First-principles data

| Crystal | Symmetry | Method | Remark | Bulk modulus B_0 [GPa] |
|---|---|---|---|---|
| Y2TaBiO8 | I-4m2 | MACE-MPA-0 (machine-learned potential) | - | 116 |
| ScCu3Ga2 | P63/mmc | PBEsol | - | 121 |
| HfSi3Ge3C7 | Cm | PET-OMAD-S (machine-learned potential) | - | 182 |
| La3Ga2Ge4 | C2/m | PBEsol | - | 71 |
| Ru2Ir2Co | R3m | MACE-MPA-0 (machine-learned potential) | - | 321 |
| MnPdS2 | R-3m | PBEsol | doubtful: it relaxed to a cell whose proportions differ from the given one's by over 8% | 104 |
| CuMnTe2 | P-4m2 | MACE-MPA-0 (machine-learned potential) | - | 46 |
| As2OS2 | P1 | rVV10 | - | 20 |
| Y3AuAl3Ge2 | P-62m | PBEsol | - | 91 |
| Ga2PbBr6 | R3 | r²SCAN+D3(BJ) | - | 9 |
| Mn2Fe5Co | P3m1 | PBEsol | - | 319 |
| Ca2NiAgC | P4/mmm | PBEsol | - | 73 |
| Cd2SiGeP4 | I-4 | PBEsol | - | 79 |
| Y6PbGe3Si4 | P1 | PET-OMAD-S (machine-learned potential) | - | 80 |
| LaPt4Ni | P6/mmm | HSE06 | - | 187 |
| Sb2SSe2 | R3m | rVV10 | - | 40 |
| WIr5Al4 | P4/mmm | PBEsol | - | 266 |
| ZrPtGe | P63mc | SevenNet-0 (machine-learned potential) | - | 125 |
| Nb4VRu | Cmmm | PET-OMAD-S (machine-learned potential) | - | 179 |
| Y5PtAu4 | P4/mmm | PBEsol | - | 101 |
| Ca5InGa2 | I4/mcm | PET-MAD-S 1.6 (machine-learned potential) | - | 30 |
| Pd3Au3InSb | Pm | MACE-MPA-0 (machine-learned potential) | - | 111 |
| In3Al6B2C | C2/m | PBEsol | - | 69 |
| Ca2CdSbBi | Cmc21 | PET-OMat-S (machine-learned potential) | - | 33 |
| YSc2Cu | Cmcm | PBEsol | - | 62 |
| Sr2Pd2Ga | Fdd2 | PBEsol | - | 56 |
| Ga2AlAsTeS2 | Cm | MACE-MPA-0 (machine-learned potential) | - | 47 |
| Ag2Zn2Sn | P4/mbm | PET-OMAD-S (machine-learned potential) | - | 85 |
| CsYCdBr6 | P312 | PET-OMAD-S (machine-learned potential) | - | 14 |
| In2AlGa5P6Sb2 | Pm | PET-OMAD-S (machine-learned potential) | - | 65 |
| Co3PtNi2 | I41/amd | PET-OMat-S (machine-learned potential) | - | 168 |
| Sc4Ta2B3C | P1 | r2SCAN | - | 113 |